Within PBEsol, Ga4 S4 Se1 Te1 (Imm2) is found to have an E_mix (ref. Ga₂S₂Te and Ga₂S₂Se, both I41md) of 1.482 meV/atom.

Within CAM-B3LYP, Ga8S8TeSe3 (Pmm2) (remark: doubtful: it includes the strain energy of another functional's geometry) is found to have an E_mix (ref. Ga₂S₂Te and Ga₂S₂Se, both I41md) of 4.125 meV/atom.

Ga8 S8 Se1 Te3 (Pmm2) was studied in CAM-B3LYP (remark: doubtful: it includes the strain energy of another functional's geometry), where its E_mix (ref. Ga₂S₂Te and Ga₂S₂Se, both I41md) equals 3.835 meV/atom.